[PBE] Pt3ZrSi2Ge2 (space group Pm): volume = 17 Å³/atom
[PBE] GaCuSSe (space group P3m1), (11-20) biaxial strain, ε = +1%: lattice constant a = 3.957 Å, lattice constant c = 6.476 Å, density = 4.667 g/cm³, mean distance to the nearest neighbour = 2.366 Å, shortest distance from Ga to its first shell of neighbours = 2.395 Å, longest distance from Ga to its first shell of neighbours = 2.493 Å